formula & symmetry & system & functional & result \\
\hline
magnesium oxide MgO & - & Sc-for-Mg substitution paired with a H interstitial defect & hybrid DFT (HSE06) & complex binding energy (energy released on pairing) for Fermi energy at the valence band edge -0.35 eV; complex binding energy (energy released on pairing) for Fermi energy at mid-gap -0.35 eV; complex binding energy (energy released on pairing) for Fermi energy at the conduction band edge 1.04 eV; complex binding energy (energy released on pairing) for neutral defects 3.41 eV \\
scandium indium oxide Sc$_2$In$_4$O$_9$ & P$\bar{3}$c1, No. 165 & Mg-for-In substitution, Wyckoff position 4d (1/3, 2/3, 0.31) & r2SCAN with HSE06 band edges & acceptor ionization energy (1−/0) 0.90 eV; (1−/0) CTL below the CBM 3.11 eV \\